Computed values

| Compound | Case | Functional | Remark | Result |
|---|---|---|---|---|
| Hf-doped CaTiO3 perovskite (2 Hf replacing Ti per 8 f.u.) | stress-free P21 structure, one SQS configuration, axes of the pseudocubic cell with a ≤ b ≤ c | PBEsol on r2SCAN+rVV10 geometries | not checked against measurements | site-averaged aa component of the Ti Born effective charge tensor 6.54 e; average Z*_bb(Ti) 6.39 e; mean titanium Born dynamical charge along c 6.42 e; site-averaged aa component of the O Born effective charge tensor -2.98 e; average Z*_bb(O) -2.95 e; mean oxygen Born dynamical charge along c -2.88 e |
| Ruddlesden-Popper Sr3Ti2O7 with 4 Pb for Sr in 2 formula units | lowest arrangement found, stress-free, space group C2/m, the ideal Ruddlesden-Popper cell's axes a ≤ b | PBEsol on r2SCAN+rVV10 geometries | not checked against measurements; functionals give different space groups | site-averaged aa component of the Ti Born effective charge tensor 6.42 e; average Z*_bb(Ti) 5.54 e; mean titanium Born dynamical charge along c 6.43 e; site-averaged aa component of the O Born effective charge tensor -3.27 e; average Z*_bb(O) -2.79 e; mean oxygen Born dynamical charge along c -3.22 e |
| rutile TiO2 with 1 N for O and 1 interstitial H in 8 formula units | lowest arrangement found, stress-free, space group Cm, the ideal rutile cell's axes a ≤ b | PBEsol on r2SCAN+rVV10 geometries | not checked against measurements | site-averaged aa component of the Ti Born effective charge tensor 5.99 e; average Z*_bb(Ti) 6.24 e; mean titanium Born dynamical charge along c 7.41 e; site-averaged aa component of the O Born effective charge tensor -3.04 e; average Z*_bb(O) -3.14 e; mean oxygen Born dynamical charge along c -3.74 e |
| Sc-doped anatase TiO2 with 2 Sc substituting for Ti and 1 oxygen vacancy per 24 formula units | lowest-energy config. found, stress = 0, s.g. Pmm2, ideal-anatase axes a ≤ b | PBEsol on r2SCAN+rVV10 geometries | not checked against measurements | site-averaged aa component of the Ti Born effective charge tensor 6.42 e; average Z*_bb(Ti) 6.17 e; mean titanium Born dynamical charge along c 5.57 e; site-averaged aa component of the Sc Born effective charge tensor 4.76 e; average Z*_bb(Sc) 3.48 e; mean scandium Born dynamical charge along c 4.22 e |
| Ba-doped SrTiO3 perovskite (3 Ba replacing Sr per 4 f.u.) | lowest arrangement found, (001) film clamped to the lattice of SrVO3, space group P4mm, pseudocubic axes a ≤ b | PBEsol on r2SCAN+rVV10 geometries | not checked against measurements; functionals give different forms of the perovskite cell; for one orientation of the dopants | site-averaged aa component of the Ti Born effective charge tensor 6.86 e; average Z*_bb(Ti) 6.86 e; mean titanium Born dynamical charge along c 4.52 e; site-averaged aa component of the O Born effective charge tensor -3.19 e; average Z*_bb(O) -3.19 e; mean oxygen Born dynamical charge along c -2.47 e |
| Nd-doped anatase TiO2 with 2 Nd substituting for Ti and 1 oxygen vacancy per 12 formula units | minimum-energy configuration among those examined, symmetry P1, at zero applied stress, ideal anatase axes ordered a ≤ b | PBEsol on r2SCAN+rVV10 geometries | not checked against measurements; the anatase cell is partly reconstructed | site-averaged aa component of the Ti Born effective charge tensor 5.31 e; average Z*_bb(Ti) 5.54 e; mean titanium Born dynamical charge along c 4.96 e; site-averaged aa component of the Nd Born effective charge tensor 4.58 e; average Z*_bb(Nd) 4.41 e; mean neodymium Born dynamical charge along c 4.38 e |
| rutile TiO2 with 2 Ge for Ti in 8 formula units | one quasi-random cell, stress-free, space group Cm, the ideal rutile cell's axes a ≤ b | PBEsol on r2SCAN+rVV10 geometries | not checked against measurements | site-averaged aa component of the Ti Born effective charge tensor 6.13 e; average Z*_bb(Ti) 6.13 e; mean titanium Born dynamical charge along c 7.16 e; site-averaged aa component of the Ge Born effective charge tensor 4.60 e; average Z*_bb(Ge) 4.60 e; mean germanium Born dynamical charge along c 5.39 e |
| La/N co-doped SrTiO3 perovskite (1 La replacing Sr and 1 N replacing O per 8 f.u.) | lowest-energy configuration found, zero stress, space group P1, pseudocubic axes with a ≤ b ≤ c | PBEsol on r2SCAN+rVV10 geometries | not checked against measurements | site-averaged aa component of the Ti Born effective charge tensor 6.99 e; average Z*_bb(Ti) 6.96 e; mean titanium Born dynamical charge along c 7.30 e; site-averaged aa component of the O Born effective charge tensor -3.27 e; average Z*_bb(O) -3.26 e; mean oxygen Born dynamical charge along c -3.19 e |
| rutile TiO2 | (100) film at +1% biaxial strain, space group C2/m, the ideal rutile cell's axes | PBEsol on r2SCAN+rVV10 geometries | not checked against measurements; its symmetry isn't settled | site-averaged aa component of the Ti Born effective charge tensor 6.21 e; average Z*_bb(Ti) 6.42 e; mean titanium Born dynamical charge along c 7.65 e; site-averaged aa component of the O Born effective charge tensor -3.11 e; average Z*_bb(O) -3.21 e; mean oxygen Born dynamical charge along c -3.82 e |
| perovskite SrTiO3 with 1 La for Sr and 1 Al for Ti in 4 formula units | lowest arrangement found, (111) film clamped to the lattice of SrRuO3, space group P1, pseudocubic axes a ≤ b ≤ c | PBEsol on r2SCAN+rVV10 geometries | not checked against measurements; for one orientation of the dopants | site-averaged aa component of the Ti Born effective charge tensor 6.35 e; average Z*_bb(Ti) 6.58 e; mean titanium Born dynamical charge along c 6.46 e; site-averaged aa component of the Al Born effective charge tensor 3.94 e; average Z*_bb(Al) 3.87 e; mean aluminum Born dynamical charge along c 3.99 e |
| perovskite SrTiO3 with 3 Hf for Ti in 8 formula units | one quasi-random cell, stress-free, space group P1, pseudocubic axes a ≤ b ≤ c | PBEsol on r2SCAN+rVV10 geometries | not checked against measurements | site-averaged aa component of the Ti Born effective charge tensor 6.43 e; average Z*_bb(Ti) 6.44 e; mean titanium Born dynamical charge along c 6.27 e; site-averaged aa component of the O Born effective charge tensor -2.93 e; average Z*_bb(O) -2.93 e; mean oxygen Born dynamical charge along c -2.98 e |
| TiO2 anatase | (001) film strained 50% of the way to the lattice of LaNiO3, space group I41/amd, the ideal anatase cell's axes a ≤ b | PBEsol on r2SCAN+rVV10 geometries | not checked against measurements | site-averaged aa component of the Ti Born effective charge tensor 6.55 e; average Z*_bb(Ti) 6.55 e; mean titanium Born dynamical charge along c 5.76 e; site-averaged aa component of the O Born effective charge tensor -3.27 e; average Z*_bb(O) -3.27 e; mean oxygen Born dynamical charge along c -2.88 e |
| rutile-type TiO2 with 1 In and 1 V substituted on the Ti sublattice per 8-formula-unit cell | lowest-energy configuration found, relaxed to zero stress, space group P1, parent rutile axes with a ≤ b | PBEsol on r2SCAN+rVV10 geometries | not checked against measurements | site-averaged aa component of the Ti Born effective charge tensor 5.57 e; average Z*_bb(Ti) 5.67 e; mean titanium Born dynamical charge along c 7.04 e; site-averaged aa component of the V Born effective charge tensor 6.21 e; average Z*_bb(V) 4.89 e; mean vanadium Born dynamical charge along c 6.46 e |
| TiO2 (rutile phase, 8-f.u. supercell, 1 Ti replaced with Si) | pseudomorphic (101) film on SnO2, P1 symmetry, referred to the ideal rutile axes | PBEsol on r2SCAN+rVV10 geometries | not checked against measurements | site-averaged aa component of the Ti Born effective charge tensor 4.98 e; average Z*_bb(Ti) 4.93 e; mean titanium Born dynamical charge along c 7.04 e; site-averaged aa component of the Si Born effective charge tensor 4.10 e; average Z*_bb(Si) 4.30 e; mean silicon Born dynamical charge along c 5.56 e |
| Ba-doped SrTiO3 perovskite (1 Ba replacing Sr per 4 f.u.) | (001) film at -2% biaxial strain, space group Cmm2, pseudocubic axes a ≤ b | PBEsol on r2SCAN+rVV10 geometries | not checked against measurements; for one orientation of the dopants; its symmetry isn't settled | site-averaged aa component of the Ti Born effective charge tensor 7.18 e; average Z*_bb(Ti) 7.16 e; mean titanium Born dynamical charge along c 5.72 e; site-averaged aa component of the O Born effective charge tensor -3.26 e; average Z*_bb(O) -3.25 e; mean oxygen Born dynamical charge along c -2.80 e |
| Ca-doped SrTiO3 perovskite (4 Ca replacing Sr per 8 f.u.) | one special quasirandom structure, (001) film biaxially strained by -1%, Pm phase, pseudocubic a ≤ b | PBEsol on r2SCAN+rVV10 geometries | not checked against measurements; for one orientation of the dopants | site-averaged aa component of the Ti Born effective charge tensor 7.02 e; average Z*_bb(Ti) 7.09 e; mean titanium Born dynamical charge along c 6.29 e; site-averaged aa component of the O Born effective charge tensor -3.17 e; average Z*_bb(O) -3.21 e; mean oxygen Born dynamical charge along c -2.94 e |